Simulation summary

Crystal	Space group	System	Theory	Computed minimum direct band gap [eV]
ZrMo2O8	P-3m1	(0001) biaxial strain, ε∥ = +1.5%, ε⊥ = 0	rSCAN	3.543
LiHS	Ama2	-	HSE06@PBE	4.587